Bi2 In3 S7 (Cmc2₁) was studied in G0W0@r²SCAN, where its band narrowing at EF from r2SCAN to G0W0 equals -6 %, its occupied quasiparticle bandwidth from one-shot GW on r2SCAN equals 0.80 eV and its quasiparticle renormalization factor Z at EF from G₀W₀ on top of r²SCAN equals 0.683.
Se4 Sn1 Ta2 (Imm2) was studied in G0W0@r²SCAN, where its band narrowing at EF from r2SCAN to G0W0 equals 0.00 %, its occupied quasiparticle bandwidth from one-shot GW on r2SCAN equals 8.99 eV and its quasiparticle renormalization factor Z at EF from G₀W₀ on top of r²SCAN equals 0.678.